First-principles data

Crystal	Case	Theory	Remark	Incremental reaction energy per added molecule (2.74 → 4.11 nm⁻², negative if exothermic) [eV]
bare α-Al2O3(1-102)	ordered monolayer of the phosphonic acid C18H39O3P (R-PO(OH)2 → RPO3H* + H*, R = octadecyl, H* on a surface anion)	r2SCAN+rVV10 on rev-vdW-DF2 geometries	not checked against measurements; a small difference, which magnifies errors; at one density or more, protons moved, so the layer isn't quite the equation's product	-6.3